DFT results

Crystal & Case & Theory & Remark & s-orbital spin population in the atom's PAW sphere [electrons] & l = 1 projected spin population in the atom's PAW augmentation sphere [electrons] \\
\hline
amorphous InGaZnO4 with a low mass density of 5.53 g cm⁻³ & O atom (neighbours Ga at 1.89 Å (which has 4 O), Ga at 1.91 Å (3 O), In at 2.12 Å (5 O); 3.04 Å from the defect) at an O vacancy (charge +1; the missing O was bonded to 1 Ga and 2 Zn; nearest metals Ga at 1.6 Å, Zn at 1.9 Å, Ga at 3.0 Å, Zn at 3.2 Å and Ga at 3.7 Å) & r2SCAN & a learned potential made the glass; this form is never the stable one in HSE06 & 0.005 & 0.048 \\